DFT results

According to r2SCAN, NbNi4Zn [No. 216] has an absorption of a small sphere in water (400 to 700 nm) of 13 μm²/μm³ and an absorption of a small sphere in water (700 to 1350 nm) of 3.8 μm²/μm³.

According to r2SCAN, YRh2Si4 [No. 62] has an absorption of a small sphere in water (400 to 700 nm) of 10 μm²/μm³ and an absorption of a small sphere in water (700 to 1350 nm) of 6.0 μm²/μm³.

According to r2SCAN, Nb5GaGe2 [No. 140] has an absorption of a small sphere in water (400 to 700 nm) of 12 μm²/μm³ and an absorption of a small sphere in water (700 to 1350 nm) of 4.9 μm²/μm³.

According to r2SCAN, Sr3Ca12Zn [No. 123] has an absorption of a small sphere in water (400 to 700 nm) of 71 μm²/μm³ and an absorption of a small sphere in water (700 to 1350 nm) of 6.2 μm²/μm³.

According to r2SCAN+rVV10, tantalum ditelluride [No. 12] has an absorption of a small sphere in water (400 to 700 nm) of 9.1 μm²/μm³ and an absorption of a small sphere in water (700 to 1350 nm) of 3.7 μm²/μm³.

According to r2SCAN, ZrCu2Al2 [I4/mmm] has an absorption of a small sphere in water (400 to 700 nm) of 14 μm²/μm³ and an absorption of a small sphere in water (700 to 1350 nm) of 6.3 μm²/μm³.

According to r2SCAN, CaSc4Al5 [No. 123] has an absorption of a small sphere in water (400 to 700 nm) of 14 μm²/μm³ and an absorption of a small sphere in water (700 to 1350 nm) of 3.5 μm²/μm³.

According to r2SCAN, Mg3GeN [No. 221] has an absorption of a small sphere in water (400 to 700 nm) of 19 μm²/μm³ and an absorption of a small sphere in water (700 to 1350 nm) of 15 μm²/μm³.

According to r2SCAN, Au8ZnGe2 [No. 12] has an absorption of a small sphere in water (400 to 700 nm) of 17 μm²/μm³ and an absorption of a small sphere in water (700 to 1350 nm) of 2.7 μm²/μm³.

According to r2SCAN, Ta8Mo [I4/mmm] has an absorption of a small sphere in water (400 to 700 nm) of 16 μm²/μm³ and an absorption of a small sphere in water (700 to 1350 nm) of 5.0 μm²/μm³.

According to r2SCAN, NbRuGa [No. 189] has an absorption of a small sphere in water (400 to 700 nm) of 8.2 μm²/μm³ and an absorption of a small sphere in water (700 to 1350 nm) of 1.9 μm²/μm³.

At the r2SCAN level, LaBeH5 [Imm2] shows an absorption of a small sphere in water (400 to 700 nm) of 4.3 μm²/μm³ and an absorption of a small sphere in water (700 to 1350 nm) of 1.3 μm²/μm³.

According to r2SCAN, NbNi2Ir [No. 123] has an absorption of a small sphere in water (400 to 700 nm) of 7.1 μm²/μm³ and an absorption of a small sphere in water (700 to 1350 nm) of 1.9 μm²/μm³.

At the r2SCAN level, BaAgSn2 [No. 63] shows an absorption of a small sphere in water (400 to 700 nm) of 19 μm²/μm³ and an absorption of a small sphere in water (700 to 1350 nm) of 8.0 μm²/μm³.

According to r2SCAN, HfTa3Ni2 [No. 42] has an absorption of a small sphere in water (400 to 700 nm) of 14 μm²/μm³ and an absorption of a small sphere in water (700 to 1350 nm) of 3.8 μm²/μm³.

At the r2SCAN level, Yb2IrIn8 [No. 123] shows an absorption of a small sphere in water (400 to 700 nm) of 14 μm²/μm³ and an absorption of a small sphere in water (700 to 1350 nm) of 3.3 μm²/μm³.